Computed values

We ran rev-vdW-DF2 on subsurface interstitial F under the Mo(100) surface (the most weakly bound atom of an adsorbed layer of 10.1 F atoms/nm² (8 per cell), with the others left on the surface, most stable site up to 2.15 Å deep) and found that its vibrational wavenumber of F in the frozen host (lowest of its three modes) is 253 1/cm, its ν_mid(F) (middle of 3 modes, fixed host) is 323 1/cm and its largest of the three fluorine vibration frequencies in the rigid-lattice approximation is 465 1/cm.

When the activated complex for fluorine diffusion into the (0001) face of ruthenium (the most weakly bound atom of an adsorbed layer of 5.2 F atoms/nm² (3 per cell), with the others left on the surface, between its most stable site on the surface and that 2.15 to 4.3 Å deep) is calculated with rev-vdW-DF2 (remark: the saddle leads to a state with a displaced host atom; the saddle leads to a state with another adatom moved), the vibrational wavenumber of F in the frozen host (lower of two modes normal to the path) is 427 1/cm and the upper transverse-mode frequency of fluorine in the rigid-lattice approximation is 548 1/cm.